Computed values

an S vacancy with added Cl near the interface of amorphous HfO2 on monolayer WS2, 1.5 Å into the monolayer WS2 from interface 1; HISS (remark: one site in one model; a metastable level in HSE06; includes a wider rearrangement of the stack; the same calculation in HSE06 missed its lab check); energy separation from the monolayer WS₂ VBM up to the (+1/0) transition level: 1.62 eV